Cu4NiRh5 (P3m1) by PBEsol -> volumetric mass density 10.94 g cm⁻³, mean nearest-neighbor separation 2.563 Å, lattice constant a 2.622 Å, unit-cell edge length c 21.10 Å, average Rh-site bond length (12 nearest neighbors) 2.627 Å
V5Nb (P-3m1) by PBEsol -> compression modulus 192 GPa
CO2 (R-3c) by HSE06+D3 -> CBM effective mass 0.70 m0
LaHBrI (P-3m1) by HSE06+D3(BJ) -> computed minimum direct band gap 4.198 eV, hole effective mass m_h* harmonically averaged over directions 5.918 m0
Ag5FI4 (I4/mmm) by B3LYP -> computed minimum direct band gap 2.272 eV
Mn2RuBi3O9 (C2/m) by PET-OMat-S (machine-learned potential) -> softest optical mode frequency at q = 0 (negative if unstable) -185.1 1/cm
Sr3CaCd4O8 (Pm), on the lattice of Sr3CaZn4O8 by PBEsol -> hole effective mass m_h* harmonically averaged over directions 1.350 m0
Ru3TaTi2 (Cmmm) by vdW-DF3-opt2 -> computed energy band gap 0.00 eV
Zn3PbSSe3 (Pmm2), uniaxially strained by +1% along [010] by HSE06 -> computed minimum direct band gap 2.263 eV
SnSc2CdO6 (R3), uniaxially strained by +1% along [0001] by r2SCAN -> mean lateral strain ε_lat -0.255 %
MoSc6O12 (R-3) by PBEsol -> mean atomic volume 11.1 Å^3/atom
SbSeO (I4/mmm) by MACE-MPA-0 (machine-learned potential) -> softest optical mode frequency at q = 0 (negative if unstable) -66.70 1/cm